Calculated properties

Crystal, Symmetry, Case, Functional, Result
ordered Si0.5Sn0.5, Fm-3m, -, WC, mean density of states in a window of roughly ±0.2 eV centred on E_F 0.531 states/eV per atom; Fermi-surface average of v_F 12.98 10⁵ m/s
TaSbO5, P2/m, +2.4% biaxial strain in the (001) plane, PBEsol, CBM effective mass 0.25 m₀